Calculated properties

DFT-PBEsol gives ErSc3O6 [Cc] an enthalpy of formation of -3.65 eV/atom.
r²SCAN+rVV10 predicts that K2ZnSn [Cmcm] has a cell volume per atom of 34.6 Å³/atom.
r²SCAN+rVV10 predicts that PbGe₅Te₆ [Cm] has an enthalpy of formation of -0.10 eV/atom.
vdW-DF3-opt2 predicts that Zr₄PSBr₄ [Pm] has an enthalpy of formation of -1.46 eV/atom.